Computed values

With DFT-PBEsol, we obtain for KBa3Ir2Ta2O12 (space group Pn-3m) a magnetic moment of 0.00 μB/atom.

With HSE06+D3, we obtain for CsCuZn$_{2}$Al$_{2}$Te$_{6}$ (space group C222$_{1}$) a magnetic moment of 0.00 μB/atom.